Simulation summary

Ca2Hf7O16 in R-3, rhombohedral, O self-interstitial
functional: r2SCAN with HSE06 band edges
emission FWHM at room temperature for electron capture in charge state +1: 0.80 eV

Ga3AlO6 in R-3, Al vacancy
functional: r2SCAN with HSE06 band edges
emission FWHM at room temperature for electron capture in charge state -2: 0.72 eV

orthorhombic perovskite LaTmO3, Zr at the Tm position
functional: r2SCAN with HSE06 band edges
luminescence band width at room temperature for capture of a hole by the defect with charge 0: 0.63 eV

CaTi2O5 in Pbam, orthorhombic, N at the O position, Wyckoff site 4h, x = 0.16, y = 0.07, z = 0.5
functional: r2SCAN with HSE06 band edges
remark: further charges may be stable
emission FWHM at room temperature for electron capture in charge state 0: 0.67 eV

Lu4Zr3O12 in P1, triclinic, Zr self-interstitial
functional: r2SCAN with HSE06 band edges
luminescence band width at room temperature for capture of a hole by the defect with charge +3: 0.67 eV

YAl7N8 in Cm, monoclinic, Zr at the Y position
functional: r2SCAN with HSE06 band edges
remark: further charges may be stable
luminescence band width at room temperature for capture of a hole by the defect with charge 0: 0.60 eV

MgGeP2 in I-42d, Ge on P's site
functional: r2SCAN with HSE06 band edges
emission FWHM at room temperature for electron capture in charge state 0: 0.28 eV

CaSi(BO3)2 in R-3, rhombohedral, Be at the B position
functional: r2SCAN with HSE06 band edges
remark: further charges may be stable
emission FWHM at room temperature for electron capture in charge state 0: 0.87 eV

PbSb2O6-type calcium metaantimonate, N at the O position
functional: r2SCAN with HSE06 band edges
remark: further charges may be stable
luminescence band width at room temperature for capture of a hole by the defect with charge -1: 0.67 eV

BaAlNbO5 in C2/c, monoclinic, F at the O position, Wyckoff position 8f (0.2, 0.43, 0.9)
functional: r2SCAN with HSE06 band edges
remark: further charges may be stable
luminescence band width at room temperature for capture of a hole by the defect with charge 0: 0.71 eV

Cd4ZnS5 in R3m, rhombohedral, Zn monovacancy
functional: r2SCAN with HSE06 band edges
remark: further charges may be stable
emission FWHM at room temperature for electron capture in charge state -1: 0.39 eV

BaMg5As4 in P-3m1, trigonal, As monovacancy, 2d site at (1/3, 2/3, 0.39)
functional: r2SCAN with HSE06 band edges
remark: further charges may be stable
emission FWHM at room temperature for electron capture in charge state +2: 0.37 eV